Simulation summary

Compound	Space group	Case	Method	Remark	Result	lab value
Au₅Sn	R32, rhombohedral	point defect Y_Sn, substituted fraction x = 1/4	PBEsol	doubtful	ΔE_sub -2.22 eV	-
Zr₂SSeTe₂	Pm, monoclinic	sheet, number of layers: 4	r²SCAN+D3(BJ)	-	calculated bandgap 0.00 eV	-
SrCO3	Imm2	neutral O vacancy (4-fold site), 30-atom cell	DSH	-	calculated widest gap in the density of states around EF 6.767 eV; calculated highest occupied to lowest unoccupied eigenvalue gap 6.767 eV	-
Ta4CuTe4Se4	I-4m2	neutral Cu interstitial, 26-atom cell	r2SCAN	-	N(E) within ~0.4 eV of EF 0.511 states/eV per atom	-
Ti₅Sn₃	P6₃/mcm, hexagonal	point defect Pb_Ti (8-fold site), substituted fraction x = 1/20	TM	doubtful: it includes the strain energy of another functional's geometry	ΔE_sub 3.11 eV	-
ZrCuGa	Imm2, orthorhombic	neutral point defect Cu_Zr (site 2 of 2), 24 atoms per supercell	r2SCAN	-	N(E) within ~0.4 eV of EF 0.560 states/eV per atom	-
Ba2Ge2AsP3	C2	-	r2SCAN	-	volumetric mass density 4.589 g cm⁻³; avg. NN distance rNN 2.567 Å; unit-cell edge length a 10.78 Å; unit-cell edge length b 7.245 Å; unit-cell edge length c 7.304 Å; conventional-cell β 131.8 deg	-
zinc polonide	F4̄3m, cubic	neutral point defect Fᵢ, 32 atoms per supercell	r²SCAN-L	-	calculated highest occupied to lowest unoccupied eigenvalue gap 0.000 eV	-
YZr5In6	Immm	-	PBEsol	-	heat of formation -0.39 eV per atom	-
Ni3Ga2Al	P-3m1	(11-20) surface, 8.1 Å film	MVS	-	WF 4.84 eV	-
CdSe	P42/mnm	(001) surface, 4.3 Å film	N12	-	ionization potential 5.71 eV	CdSe (P63mc): ionisation energy 6.65 eV
fcc nickel	-	point defect W_Ni, substituted fraction x = 1/27	HSE06	-	spin polarization P close to the Fermi level -38.77 %; maximum atom-resolved spin moment 0.953 μB	-
HfRuSi	Pnma, orthorhombic	-	PBEsol	without LO-TO splitting	highest-frequency Γ mode without LO–TO splitting 407 cm-1	-
Sr2Cu3Ga4Ge	P-4m2	Al substituting for Ge, 1 in 4	WC	-	N(E) within ~0.4 eV of EF 0.392 states/eV per atom	-
VPdS₂(112̄0) slab	P6̄m2, hexagonal	4.6 Å thick film	HSE06	-	WF 4.83 eV	-
Hf₃Zr₂Ti₂N₇(001) slab	C2/m, monoclinic	13.9 Å thick film	OFR2	doubtful: it includes the strain energy of another functional's geometry	surface formation energy 2.39 J/m2	-
Pd₃CuGa₂	P4/mmm, tetragonal	-	r2SCAN	doubtful	N(E) within ~0.2 eV of EF 0.386 states/eV per atom	-
Cd₃HgSeS₃	Amm2, orthorhombic	-	PET-OMat-S (machine-learned potential)	-	B0 50 GPa	-
Cu₂HgBr₃I	P1, triclinic	neutral point defect Va_Cu (site 1 of 2), 35 atoms per supercell	HSE06	-	calculated widest gap in the density of states around EF 1.754 eV; calculated highest occupied to lowest unoccupied eigenvalue gap 0.000 eV	-
RhPd₂In₄	I4/mmm, tetragonal	neutral point defect Cᵢ, supercell size: 28 atoms, reference: pure elements	optB88-vdW	doubtful: it includes the strain energy of another functional's geometry	energy of formation 3.70 eV	-
NaBC	P6̄m2, hexagonal	-	GAM	-	Voigt–Reuss–Hill shear modulus 110.7 GPa; isotropic Young's modulus in the Voigt–Reuss–Hill (VRH) scheme 260.9 GPa; second-order elastic constant C11 492.1 GPa; second-order elastic constant C12 63.77 GPa; second-order elastic constant C13 -1.35 GPa; second-order elastic constant C33 221.3 GPa	-
InCu₅	Pm, monoclinic	-	PBEsol	-	mean atomic volume 12.9 Å^3/atom	-
CrV₂WN₄	P6̄m2, hexagonal	-	rMS-RPBEl	-	N(E) within ~0.4 eV of EF 0.520 states/eV per atom	-
Eu₂CN₂Cl₂(100) slab	C2/m, monoclinic	9.4 Å thick film	HSE06	-	ionization potential 2.96 eV	-
ZrNb2Mo2	Cmcm	-	PBEsol	-	B0 184 GPa	-
Mg3S2Se	Immm	-	HSE12s	-	calculated bandgap 3.19 eV	-
MgZnTe₂(001) slab	Pnma, orthorhombic	11.5 Å thick film	HSE06	-	calculated minimum direct band gap 2.586 eV	-
yttrium monosilicide	P2₁/m, monoclinic	-	r2SCAN	-	unit-cell edge length a 4.287 Å; unit-cell edge length b 3.840 Å; unit-cell edge length c 5.698 Å; volumetric mass density 4.470 g cm⁻³; avg. NN distance rNN 2.728 Å; average bond length from Y to its 7 closest atoms 3.013 Å	YSi (Cmcm): density 4.53 g/cm³ (X-ray)
MoMn2Ga	Fm-3m	(110) surface, 8.2 Å film	r2SCAN	doubtful	WF 4.49 eV	-
Ag5Cu2	R-3m	-	PET-OMat-S (machine-learned potential)	-	lowest ω_opt(Γ) (< 0 if imaginary) 31.06 cm-1	-
WMoSSe₃	P2/m, monoclinic	sheet, 1 layer thick	rVV10	doubtful	ionization potential 5.31 eV	-
Ba₂Zn₄InGe₃	P4̄m2, tetragonal	neutral point defect Va_Zn (site 1 of 3), 30 atoms per supercell	r2SCAN	-	N(E) within ~0.4 eV of EF 0.315 states/eV per atom	-